DFT results

Pd2 Sc3 Zn7 [C2/m], Pt-for-Pd substitution (Pt_{Pd}), 1 of 6 replaced by r2SCAN+rVV10 (remark: doubtful: it includes the strain energy of another functional's geometry) -> substitution energy -0.37 eV
Rb2 Te2 Zn1 [Ibam], P-for-Te substitution (P_{Te}), 1 of 12 replaced by r2SCAN+rVV10 (remark: doubtful: it includes the strain energy of another functional's geometry) -> substitution energy 2.13 eV
Cu3 Ga1 Sr4 [Pmm2], Sn-for-Cu substitution (Sn_{Cu}) (site 2 of 3), 1 of 12 replaced by r2SCAN meta-GGA -> substitution energy -1.46 eV
Mg1 O10 P2 Sb2 [P1], C-for-P substitution (C_{P}) (site 1 of 2), 1 of 6 replaced by HSE06 hybrid DFT (remark: doubtful) -> substitution energy 5.47 eV
HfZrCS [P-6m2], N substituting for C, 1 in 8 by DFT (PBEsol) -> substitution energy -1.31 eV
rutile GeO2, Te-for-O substitution (Te_{O}), 1 of 32 replaced by HSE06 hybrid DFT -> substitution energy 10.10 eV
C1 In1 Zr3 [Cmcm], Sn-for-In substitution (Sn_{In}), 1 of 6 replaced by WC (remark: doubtful: it includes the strain energy of another functional's geometry) -> substitution energy -0.79 eV
Cd3 Mg2 S3 Te2 [Cm], As-for-S substitution (As_{S}) (site 2 of 3), 1 of 9 replaced by r2SCAN meta-GGA -> substitution energy 2.09 eV